Computed values

Formula, Method, Remark, Rate per path of hopping along the step's foot (25 °C) [s⁻¹], Rate per path of hopping along the step's foot (100 °C) [s⁻¹], Rate per path of hopping along the step's foot (250 °C) [s⁻¹], Rate per path of hopping along the step's foot (400 °C) [s⁻¹]
single Hf atom adsorbed at a close-packed step of Ir(100), transition-state theory on RPBE with r2SCAN+rVV10's prefactor, the same calculation in r2SCAN+rVV10 missed its lab check on barriers, 6.1, 1400, 640000, 1.9e+07
single Ni atom adsorbed at a close-packed step of Ag(100), transition-state theory on RPBE with r2SCAN+rVV10's prefactor, "the same calculation in r2SCAN+rVV10 missed its lab check on barriers; the adatom is metastable, as it's lower once it enters or rearranges the surface; functionals disagree on its spin", 59000, 2.2e+06, 1.4e+08, 1.4e+09